Computed values

- Br6K2P3RbTi3 (P-62m): PBEsol mixing enthalpy with respect to P-6m2 RbTiPBr2 and P-6m2 KTiPBr2 0.308 meV atom⁻¹